Computed values

La2OS2 in Pnma, at 300 K
functional: r2SCAN meta-GGA
median group velocity of heat-carrying phonons along the direction of highest thermal conductivity: 1.7 km/s
median relaxation time of heat-carrying phonons along the highest-κ direction: 8.0 ps

NdZnSbO in P4/nmm, at 300 K
functional: r2SCAN meta-GGA
median group speed of heat-carrying modes in the direction of poorest heat conduction: 1.7 km/s
median τph (heat carriers, lowest-κ direction): 32 ps